DFT results

single rhenium atom on the (111) face of copper; transition-state theory on PBEsol with r²SCAN+rVV10's prefactor (remark: the same calculation in r2SCAN+rVV10 missed its lab check on barriers; only a scale, as the barrier is under 3 kT); per-path rate constant for hopping in the lowest-barrier direction at 25 °C 9.5e+11 s⁻¹; per-path rate constant for hopping in the lowest-barrier direction at 100 °C 1e+12 s⁻¹; per-path rate constant for hopping in the lowest-barrier direction at 250 °C 1e+12 s⁻¹; per-path rate constant for hopping in the lowest-barrier direction at 400 °C 1.1e+12 s⁻¹
isolated Mn adatom on Ag(111) under 1.5% biaxial compressive strain; transition-state theory on r²SCAN+rVV10 (remark: not checked against measurements; only a scale, as the barrier is under 3 kT); per-path rate constant for hopping in the lowest-barrier direction at 25 °C 2.8e+11 s⁻¹; per-path rate constant for hopping in the lowest-barrier direction at 100 °C 4e+11 s⁻¹; per-path rate constant for hopping in the lowest-barrier direction at 250 °C 5.9e+11 s⁻¹; per-path rate constant for hopping in the lowest-barrier direction at 400 °C 7.3e+11 s⁻¹